First-principles data

When an O atom (bonded to 2 In and 1 Zn; 3.95 Å from the defect) at an O vacancy holding two H (charge +2; as one H on metal and a hydroxyl; the missing O was bonded to 2 In and 1 Zn; nearest metals In at 2.1 Å, In at 2.1 Å, Zn at 2.6 Å, Zn at 3.6 Å and Zn at 3.6 Å) in low-density amorphous InGaZnO4 (5.53 g/cm³) is calculated with r²SCAN (remark: not checked against measurements; a learned potential made the glass; without the cell's charged background, about 0.2 eV higher per unit of positive charge; with the core hole its sign may differ), the initial-state ΔBE(O 1s) vs. the O mean in the defect-free film is -0.56 eV and the defect-induced initial-state shift in the O 1s binding energy of the same atom is 0.07 eV.